Calculated properties

DFT (PBEsol) gives the (100) facet of CdAu2NaGe2 [Imm2, No. 44] (4.3 Å thick film) (remark: doubtful) an electronic DOS in a window of about ±0.2 eV centered on the Fermi energy of 0.363 states/eV per atom.
DFT (PBEsol) predicts that a (001) film of nickel monosilicide (approximately 8 Å thick, with Al on the outermost Si sites) has an electronic DOS in a window of about ±0.2 eV centered on the Fermi energy of 0.376 states/eV per atom.